Simulation summary

trigonal Ta₂Si₄O₁₃ (space group P321) by r2SCAN (remark: with a line 100% as strong at 902 cm⁻¹) => frequency of the most intense IR-active phonon from 770 to 1250 cm⁻¹ 936 cm^-1